rev-vdW-DF2 gives the elementary step SiH2F2* → SiH2F* + F* at the Co/Si-terminated (100) surface of CoSi (remark: not checked against measurements) a reaction energy relative to isolated adsorbed species, without coadsorbate interactions of 0.13 eV.
DFT (LDA) gives wurtzite AlN with Zn on 8.33% of the cation sites and Si on 8.33% of the cation sites ((0001) film at -3% biaxial strain, one quasi-random Al40Zn4Si4N48 cell, single domain) (remark: the same calculation in r2SCAN+rVV10 missed its lab check) a clamped-film piezoelectric coefficient d33,f along the film normal of 2.27 pm/V.
DFT-HSE06 predicts that HfO2:(Y,Nb) in the polar Pca2₁ phase, on 6.25% and 6.25% of cation sites respectively (0 GPa, Hf28Y2Nb2O64 quasirandom supercell, single configuration) (remark: not checked against measurements) has an a lattice parameter of 5.254 Å, a unit-cell parameter b of 5.044 Å and a c of 5.072 Å.
HSE06 on r2SCAN+rVV10 geometries gives zinc blende AlN with Zn on 33.3% of the cation sites and V on 16.7% of the cation sites (stress-free, one quasi-random Al24Zn16V8N48 cell) (remark: not checked against measurements) an E − E_wz of 11.4 meV per formula unit.
r2SCAN molecular dynamics predicts that a recoiling Ge atom in Ge [Fd-3m] (PKA coordinated by 4 Ge, 144-atom supercell, 0 K, recoil direction [-0.04 -0.73 1], 35° from the direction to a bonded neighbor, impact parameter 0.6 Å with the Ge atom 4.0 Å ahead) has a maximum kinetic energy of any atom other than the PKA at a recoil energy of 51.4 eV of 15.1 eV.
rev-vdW-DF2 predicts that an antiparallel PtSe2/HfSe2 heterobilayer with AbC AcB stacking (PtSe2 on top) (anion positions in capital letters, lowest plane first, strained to remove the lattice mismatch) (remark: not checked against measurements) has a valence band maximum with respect to the top-surface vacuum level of -5.689 eV and a CBM energy referenced to the top-surface vacuum level of -5.241 eV.
DFT-r2SCAN predicts that a metal with a share of the trapped electrons at an O vacancy holding one H (charge -1; with two electrons trapped on metals) in amorphous indium gallium zinc oxide with an atomic ratio of In:Ga:Zn = 3:1:2 (remark: such values missed their lab check, which had only other elements; a learned potential made the glass; most sites may ionize in a larger cell; some sites include a lasting rearrangement of the glass; most sites are probably less stable than at charge +1) has an absolute value of C_Q(¹¹⁵In), averaged over 16 In-occupied sites of 258 MHz, a min abs(C_Q) for ¹¹⁵In over 16 sites where that atom is In of 78 MHz, a maximum magnitude of the ¹¹⁵In quadrupolar coupling constant C_Q over 16 In sites of 406 MHz, a 1σ dispersion in the magnitude of C_Q (e²qQ/h) for ¹¹⁵In over 16 indium sites of 95 MHz, a site-averaged magnitude of C_Q for ¹¹⁵In coordinated to 3 O (6 sites) of 315 MHz and a site-averaged magnitude of C_Q for ¹¹⁵In coordinated to 4 O (4 sites) of 260 MHz.
RPBE gives tetragonal MoSi2 (remark: not checked against measurements) a ρ₀λ product along a (constant mean free path approximation) of 62.0 ×10⁻¹⁶ Ω m², a ρλ along the c axis at constant λ of 45.1 ×10⁻¹⁶ Ω m² and a (ρ₀λ)_avg, average over transport directions, constant mean free path of 55.1 ×10⁻¹⁶ Ω m².